First-principles data

According to DFT-PBE, the (11-20) surface of InCu2Sb (space group P-6m2) (6.3 Å film) has a surface energy of 0.76 J m-2. At the PBE+D3(BJ) level, an ultrathin sheet of Ge2P2Te (space group P-3m1) (layer count 1) shows a cleavage energy Ecl of 0.66 J m-2. At the DFT-PBE level, a neutral S-site vacancy (V_{S}) (site 2 of 2) in Hg2Zn2S3Se (space group Pmm2) (32-atom host supercell, chemical potentials taken from the elemental phases) shows a formation energy of 1.30 eV. At the PBE+D3(BJ) level, an ultrathin sheet of NbVSe4 (space group P2/m) (layer count 1) shows a net magnetic moment μ of 0.20 μB/atom.